Calculated properties

* AlPS4 (aluminum thiophosphate) in P-42c, +1% biaxial strain parallel to (001): PBE+D3(BJ) (remark: without LO-TO splitting) highest phonon wavenumber at q = 0 (without LO–TO splitting) 579 cm-1